Simulation summary

[r2SCAN+rVV10] a-SiO2 (normal density, bond-switching model), one CO2 molecule, at rest in the lowest-energy site of one cell, centered 2.97 Å from the nearest atom of the pristine glass, shortest contact C–O 2.98 Å (remark: the glass is a bond-switching model): QTAIM charge of the molecule = -0.01 e, r_max (longest bond in the molecule) = 1.172 Å, Δr_max of the host atoms = 0.16 Å, strain energy E_strain of the host glass = 0.01 eV
[r2SCAN meta-GGA] a-InZnO (In:Zn = 1:2), O atom (bonded to 2 In and 2 Zn; 3.71 Å from the defect) at interstitial H (charge +1; as a hydroxyl; nearest metals Zn at 2.3 Å, In at 2.6 Å, In at 2.8 Å, In at 2.9 Å and Zn at 3.2 Å) (remark: not checked against measurements; a learned potential made the glass; without the cell's charged background, about 0.2 eV higher per unit of positive charge; with the core hole its sign may differ): initial-state O 1s core-level binding energy shift relative to the O average in the defect-free film = -0.15 eV, O 1s binding energy shift in the initial-state approximation, relative to the same atom without the defect = -0.04 eV
[HSE06 + Boltzmann transport with a constant relaxation time] SnMo6Se8 Chevrel phase, crystal structure from r2SCAN (remark: the same calculation in r2SCAN missed its lab check on Hall coefficients for a constant mean free path; the mean Hall coefficient's sign depends on the scattering that is assumed): ordinary R_H at 295 K (H ∥ a, low-field limit, negative if electron-like) = -0.217 ×10⁻¹⁰ m³/C, ordinary weak-field Hall coefficient at 295 K with the field along the c axis (negative for electron-like carriers) = -7.66 ×10⁻¹⁰ m³/C, ordinary R_H at 295 K (low-field limit, directional average, negative if electron-like) = -2.70 ×10⁻¹⁰ m³/C
[r2SCAN+rVV10] EtSH adsorbed on bare rutile TiO2(110), coverage 0.87 per nm², intact (remark: not checked against measurements; depends on the slab's thickness): adsorption energy, defined as E(adsorbate/surface) − E(surface) − E(free adsorbate) = -1.21 eV